According to revPBE, 1:2 ordered perovskite barium magnesium niobium oxide has a formation energy from the elements of -2.76 eV atom⁻¹.
According to rVV10, Tl4PbTe3 (I4/mcm) has a formation energy from the elements of -0.32 eV atom⁻¹.